First-principles data

A Te dopant on a Sb site ($\mathrm{Te_{Sb}}$) in FrPbSb in No. 12 (1 in 12) was studied in HSE06 (remark: doubtful: it includes the strain energy of another functional's geometry), where its substitution energy equals -0.6 eV.
N substituting for O (3-fold site) in Na2CoSnO4 in P2/m (1 in 16) was studied in PBEsol (remark: doubtful), where its substitution energy equals 3.0 eV.
A Pb dopant on an In site ($\mathrm{Pb_{In}}$) in BaHInSn in No. 156 (1 in 9) was studied in HSE06 (remark: doubtful), where its substitution energy equals 1.3 eV.
V substituting for Ti in Zr3Ti2Sb3 in P63/mcm (1 in 8) was studied in r²SCAN+rVV10, where its substitution energy equals 0.9 eV.
Within PBEsol, a Hf dopant on a Cd site ($\mathrm{Hf_{Cd}}$) in stannite CdCu$_2$SiTe$_4$ in No. 121 (1 in 4) is found to have a substitution energy of 1.0 eV.
Within r²SCAN+D3(BJ), a P dopant on a S site ($\mathrm{P_{S}}$) (site 7 of 7) in S$_7$TeW$_4$ in No. 6 (1 in 28) is found to have a substitution energy of 1.9 eV.
A Sr dopant on an Y site ($\mathrm{Sr_{Y}}$) in Rh$_3$Y$_2$Zr in No. 164 (1 in 12) was studied in rVV10 (remark: doubtful: it includes the strain energy of another functional's geometry), where its substitution energy equals 1.4 eV.
Bi substituting for Ge in Ni2Ge in P63/mmc (1 in 12) was studied in LDA (remark: doubtful: it includes the strain energy of another functional's geometry), where its substitution energy equals 2.3 eV.
A Zn dopant on a Ga site ($\mathrm{Zn_{Ga}}$) (site 3 of 3) in Al$_2$As$_7$Ga$_5$ in No. 44 (1 in 10) was studied in PBEsol, where its substitution energy equals 0.8 eV.
Within PBEsol, a Cl dopant on a Se site ($\mathrm{Cl_{Se}}$) in Cd$_3$S$_2$Se in No. 43 (1 in 4) is found to have a substitution energy of 0.4 eV.
A Sn dopant on an Al site ($\mathrm{Sn_{Al}}$) in pseudobrookite-type Al$_2$O$_5$Ti (1 in 12) was studied in r²SCAN-L (remark: doubtful: it includes the strain energy of another functional's geometry), where its substitution energy equals 5.7 eV.
Within PBEsol, P substituting for O (site 1 of 5) in monoclinic InVO4 in C2/m (1 in 32) is found to have a substitution energy of 6.0 eV.
Within HSE06, W substituting for Ti (13-fold site) in ZrTi3Ru2 in P4/mmm (1 in 12) (remark: doubtful: it includes the strain energy of another functional's geometry) is found to have a substitution energy of 1.0 eV.
Zr substituting for Al in Al2O3 in Pbcn (1 in 16) was studied in PBEsol (remark: doubtful: the cell isn't fully relaxed), where its substitution energy equals 2.0 eV.
An Au dopant on a Cu site ($\mathrm{Au_{Cu}}$) (next to 3 Ca and 6 Mg) in CaCuMg in No. 157 (1 in 18) was studied in SCAN+rVV10 (remark: doubtful: it includes the strain energy of another functional's geometry), where its substitution energy equals -2.0 eV.
Within mBEEF, a Ge dopant on a P site ($\mathrm{Ge_{P}}$) in O$_4$PTl$_3$ in No. 173 (1 in 4) (remark: doubtful: it includes the strain energy of another functional's geometry) is found to have a substitution energy of 5.0 eV.
Within PET-OMat-S (machine-learned potential), a Cr dopant on a Mn site ($\mathrm{Cr_{Mn}}$) in Co$_3$FeMnNi$_3$ in No. 47 (1 in 4) is found to have a substitution energy of 0.1 eV.
Within r²SCAN, Au substituting for Pd (site 2 of 2) in BaPd3Ge in Imma (1 in 18) is found to have a substitution energy of 0.2 eV.
Within MACE-MPA-0 (machine-learned potential), Ga substituting for Sn in AgBiSnS4 in Imma (1 in 4) is found to have a substitution energy of 0.0 eV.
A P dopant on an O site ($\mathrm{P_{O}}$) (site 3 of 4) in Ba$_2$O$_4$V in No. 14 (1 in 16) was studied in PBEsol, where its substitution energy equals 3.5 eV.
Within WC, a Mn dopant on a Ga site ($\mathrm{Mn_{Ga}}$) in beta-GaN (1 in 16) (remark: doubtful: it includes the strain energy of another functional's geometry) is found to have a substitution energy of 1.7 eV.
Within PBEsol, a Hf dopant on a Ca site ($\mathrm{Hf_{Ca}}$) in CaRuZn in No. 12 (1 in 12) is found to have a substitution energy of -0.1 eV.
Within r²SCAN, a Ge dopant on an Al site ($\mathrm{Ge_{Al}}$) (site 5 of 5) in Al$_5$As$_8$GaIn$_2$ in No. 6 (1 in 10) is found to have a substitution energy of 2.0 eV.
A Br dopant on a Cl site ($\mathrm{Br_{Cl}}$) in ClKO$_2$ in No. 63 (1 in 8) was studied in PBEsol, where its substitution energy equals 0.2 eV.